Calculated properties

1. gas-phase dissociation GaMeBr2 → GaMeBr + Br: ωB97M-V//ωB97X-D3(BJ) (remark: not checked against measurements) bond dissociation energy at 0 K 3.69 eV
2. gas-phase atomization of MnBr to Mn + Br: r2SCAN-D4//ωB97X-D3(BJ) (remark: not checked against measurements; includes a large, rough spin-orbit shift) bond dissociation energy at 0 K 3.53 eV
3. the gas-phase dissociation ScH2(NH2) → ScH2 + NH2: r2SCAN-D4//ωB97X-D3(BJ) (remark: not checked against measurements) bond dissociation energy at 0 K 4.25 eV
4. LaCl₃(OH₂)(g) dissociating to LaCl₃(g) and H₂O(g): ωB97M-V//ωB97X-D3(BJ) (remark: not checked against measurements) bond dissociation energy at 0 K 1.01 eV
5. gas-phase dissociation GeH2MeCl → GeH2Me + Cl: r2SCAN-D4//ωB97X-D3(BJ) (remark: not checked against measurements) bond dissociation energy at 0 K 4.19 eV
6. cleavage of the BCl(NH₂)–Cl bond in gas-phase BCl₂(NH₂): r2SCAN-D4//ωB97X-D3(BJ) (remark: not checked against measurements) bond dissociation energy at 0 K 5.03 eV
7. cleavage of the CI₂–Cl bond in gas-phase CClI₂: B2GP-PLYP-D3(BJ)//ωB97X-D3(BJ) (remark: not checked against measurements) bond dissociation energy at 0 K 3.11 eV
8. the gas-phase dissociation CrF4 → CrF3 + F: B2GP-PLYP-D3(BJ)//ωB97X-D3(BJ) (remark: not checked against measurements) bond dissociation energy at 0 K 3.78 eV
9. the gas-phase dissociation SiClBr2I → SiClBr2 + I: r2SCAN-D4//ωB97X-D3(BJ) (remark: not checked against measurements) bond dissociation energy at 0 K 2.87 eV
10. the gas-phase dissociation NbMe2 → NbMe + CH3: CCSD(T)//ωB97X-D3(BJ) (remark: not checked against measurements) bond dissociation energy at 0 K 2.83 eV
11. gas-phase dissociation SnMeCl → SnCl + CH3: PBE0-D3(BJ)//ωB97X-D3(BJ) (remark: not checked against measurements) bond dissociation energy at 0 K 2.32 eV
12. SiCl₃(OSiH₃)(g) dissociating to SiCl₃(g) and SiH₃O(g): CCSD(T)//ωB97X-D3(BJ) (remark: not checked against measurements) bond dissociation energy at 0 K 5.90 eV
13. cleavage of the NiO–O bond in gas-phase NiO₂: PBE0-D3(BJ)//ωB97X-D3(BJ) (remark: not checked against measurements; a ground state's spin is unsure) bond dissociation energy at 0 K 3.08 eV
14. gas-phase dissociation Ir(CO)(CNMe) → Ir(CNMe) + CO, CNMe: methyl isocyanide: B2GP-PLYP-D3(BJ)//ωB97X-D3(BJ) (remark: not checked against measurements) bond dissociation energy at 0 K 2.40 eV
15. gas-phase dissociation Si(OH)(OtBu)2 → Si(OtBu)2 + OH: ωB97M-V//ωB97X-D3(BJ) (remark: not checked against measurements) bond dissociation energy at 0 K 3.28 eV
16. gas-phase dissociation InCl(NMe3) → In(NMe3) + Cl: ωB97M-V//ωB97X-D3(BJ) (remark: not checked against measurements) bond dissociation energy at 0 K 4.64 eV
17. gas-phase dissociation TaCl4(NMe2) → TaCl3(NMe2) + Cl: PBE0-D3(BJ)//ωB97X-D3(BJ) (remark: not checked against measurements) bond dissociation energy at 0 K 3.77 eV
18. gas-phase dissociation MeNHNH2 → CH3NHNH + H, parent molecule: methylhydrazine: ωB97M-V//ωB97X-D3(BJ) (remark: not checked against measurements) bond dissociation energy at 0 K 3.38 eV
19. gas-phase dissociation EtSH → CH3CH2S + H, parent molecule: ethanethiol: CCSD(T)//ωB97X-D3(BJ) (remark: not checked against measurements) bond dissociation energy at 0 K 3.67 eV
20. cleavage of the GeH–O bond in gas-phase Ge(O)H: B2GP-PLYP-D3(BJ)//ωB97X-D3(BJ) (remark: not checked against measurements) bond dissociation energy at 0 K 4.46 eV
21. the gas-phase dissociation Ga(O)H → GaH + O: ωB97M-V//ωB97X-D3(BJ) (remark: not checked against measurements) bond dissociation energy at 0 K 4.16 eV
22. GeH₂(SiH₃)(g) dissociating to GeH₂(g) and SiH₃(g): B2GP-PLYP-D3(BJ)//ωB97X-D3(BJ) (remark: not checked against measurements) bond dissociation energy at 0 K 2.12 eV
23. the gas-phase dissociation SiMe3(iBu) → SiMe2(iBu) + CH3: r2SCAN-D4//ωB97X-D3(BJ) (remark: not checked against measurements) bond dissociation energy at 0 K 3.58 eV
24. gas-phase dissociation Ni(OH)(Me-amd) → Ni(OH) + Me-amd, Me-amd: N,N'-dimethylacetamidinato: PBE0-D3(BJ)//ωB97X-D3(BJ) (remark: not checked against measurements) bond dissociation energy at 0 K 3.65 eV